monoclinic HfO2 [P21/c], S on O's site, charge +1, spin 1/2, on the O site with 3 Hf at a mean 2.08 Å, about C1 symmetry, nucleus: S with 2 O at 2.35 to 2.58 Å and 4 Hf at 2.43 to 2.89 Å, part of the defect and with the most spin by PBEsol on HSE06 geometries (remark: this charge is never the stable one) -> CQ(³³S) -28.7 MHz, net unpaired spin inside the atomic Voronoi polyhedron 0.491 electrons
a-InGaZnO4 model prepared by cooling at 270 K/ps, O atom (bonded to 2 In and 1 Zn; 3.63 Å from the defect) at an O vacancy holding one H (charge +1; as H on metal; the missing O was bonded to 2 In and 1 Zn; nearest metals Zn at 1.9 Å, In at 2.1 Å, In at 2.3 Å, Ga at 3.2 Å and Ga at 3.3 Å) by LAK on r2SCAN geometries (remark: such values missed their lab check; a learned potential made the glass) -> NQCC C_Q for ¹⁷O 3.26 MHz
second intermediate in the aqueous cleavage of the Si-C bond of Si(OH)3-C(SiH3)3 (a cluster model of SiC or SiCO) by HF2⁻, 3 further explicit waters, etchant at 1 mol/L, associative path; at this point: with the bond broken and a new group on the center by B3LYP-D4/C-PCM -> distance between the central Si and the leaving C 5.025 Å, internuclear separation R(Si–F) of the new bond 1.611 Å, angle between the newly bound group and the leaving group at the reaction center 121 degrees
gas-phase dissociation GaMe3(C2H4)⁺ → GaMe3 + C2H4⁺ by ωB97M-V//ωB97X-D3(BJ) (remark: not checked against measurements) -> ΔE_diss(0 K) 2.29 eV
atomic P adsorbed on Mo/N-terminated β-Mo2N(001) by rev-vdW-DF2 (remark: this method missed its lab check) -> formation energy ΔEf with respect to gaseous PH3 and H2 -2.51 eV
amorphous In-Ga-Zn-O (In:Ga:Zn = 3:1:1), O atom (bonded to 1 In and 3 Zn; 3.78 Å from the defect) at an O vacancy (charge 0; the missing O was bonded to 2 In and 1 Zn; nearest metals In at 1.7 Å, Zn at 1.8 Å, In at 1.9 Å, In at 3.3 Å and Zn at 3.3 Å) by LAK on r2SCAN geometries (remark: such values missed their lab check; a learned potential made the glass; it may ionize in a larger cell; includes a lasting rearrangement of the glass; the sign means little, as η is near 1) -> NQCC C_Q for ¹⁷O 2.30 MHz
gas-phase reaction HfCp2Cl2 + SiH(NH2)3 → HfHCp2Cl + SiCl(NH2)3, second reactant: a molecular model of a hydride on nitride; surface modeled: silicon nitride by ωB97X-D3(BJ) -> ΔS‡(298 K, 1 bar) relative to separated reactants on the singlet surface -203.0 J/(mol K), ΔZPVE from the separated reactants to the singlet TS 4.2 kJ mol⁻¹
gas-phase reaction SbH2(NEt2) → SbH2(NHEt) + C2H4 by transition-state theory on PBE0-D3(BJ) (remark: not checked against measurements) -> log10 of the high-pressure-limit rate constant in s⁻¹ at 200 °C -14.1, log10 of the high-pressure-limit rate constant in s⁻¹ at 300 °C -9.3, log10 of the high-pressure-limit rate constant in s⁻¹ at 400 °C -5.9
neutral Sb atom interacting with a neutral Ir atom in vacuum, lowest electronic state found, relative to the separate atoms by scalar-relativistic r2SCAN (remark: not checked against measurements) -> interatomic potential at 0.4 Å 8503.2 eV, interatomic potential at 0.45 Å 5909.5 eV, interatomic potential at 0.5 Å 4246.6 eV, interatomic potential at 0.6 Å 2351.3 eV, interatomic potential at 0.7 Å 1352.2 eV, interatomic potential at 0.8 Å 799.2 eV
cyclo[CCHCHCHCHCH] adsorbed on Mo/Si-terminated tetragonal MoSi2(110) by optB88-vdW//rev-vdW-DF2 (remark: the same calculation in rev-vdW-DF2 missed its lab check) -> formation energy ΔEf with respect to gaseous CH4 and H2 5.99 eV
clean (110)-oriented RuAl surface, surface Ru atom (bonded to H, 6 Al and 4 Ru; level with the adsorbate-free surface's top heavy atom) beside reacted SiHCl3 (split into Cl2Si (on Ru), H (on Ru) and Cl (on Al and Ru)), coverage 1.00 per nm² by PBEsol ΔSCF on r2SCAN+rVV10 geometries (remark: its lab check passed, but had no case like this; other products may be lower) -> Ru 3d5/2 BE shift from the substrate signal -0.07 eV
gaseous SiH3(CH2Ph), name: (benzyl)silane by ωB97X-D3(BJ) -> Hirshfeld charge q(Si) 0.31 e, Hirshfeld charge on each terminal H atom bonded to the central Si -0.08 e, Hirshfeld charge on the benzyl ligand -0.07 e